Calculated properties

| Compound | Symmetry | Method | Result |
|---|---|---|---|
| tetragonal MgCa$_{4}$ | I4/m | PET-OMAD-S (machine-learned potential) | elastic stiffness coefficient c$_{44}$ 16.26 GPa; VRH Poisson's ratio 0.273; longitudinal wave velocity of the polycrystalline aggregate 4.508 km s⁻¹; polycrystalline shear wave velocity 2.520 km s⁻¹; θ$_{D}$ from the mean sound velocity 251.9 K |
| rhombohedral Sn$_{2}$ZrS$_{6}$ | R$\bar{3}$ | DFT-LDA | elastic stiffness coefficient c$_{44}$ 11.58 GPa; VRH Poisson's ratio 0.269 |